Computed values

| formula | symmetry | system | theory | remark | highest zone-center phonon frequency [cm⁻¹] |
|---|---|---|---|---|---|
| MoGaAs | P4/nmm, #129 | - | PET-OMat-S (machine-learned potential) | without LO-TO splitting | 276 |
| alpha-ThSi2-type lanthanum digermanide | - | +1.5% uniaxial strain along [001] | PET-MAD-S 1.6 (machine-learned potential) | without LO-TO splitting | 199 |
| In4AlPBi4 | I-4m2, #119 | - | PET-OMAD-S (machine-learned potential) | without LO-TO splitting | 276 |
| epsilon-titanium monoxide | - | -1.6% biaxial strain in the (10-10) plane | HSE06 | without LO-TO splitting | 618 |
| WRu3 | Pm-3m | - | AM05 | without LO-TO splitting | 197 |
| WMoPt4 | P4/mmm | - | optB88-vdW | without LO-TO splitting | 228 |
| Fr2CaTe2 | Ibam, #72 | - | PET-MAD-S 1.6 (machine-learned potential) | without LO-TO splitting | 234 |
| Cu10CoNi | I4/mmm | - | PET-OMat-S (machine-learned potential) | without LO-TO splitting | 257 |
| ScInN2 | P3m1 | - | LDA | without LO-TO splitting | 576 |
| Ga2B4As3Sb3 | P3m1, #156 | +1% biaxial strain in the (0001) plane | r2SCAN | without LO-TO splitting | 656 |
| hexagonal MnCoGe | P63/mmc, #194 | +3% uniaxial strain along [11-20] | r2SCAN | without LO-TO splitting | 304 |
| GaAl3N3As | P3m1, #156 | -1.6% biaxial strain in the (0001) plane | HSE06 | without LO-TO splitting | 741 |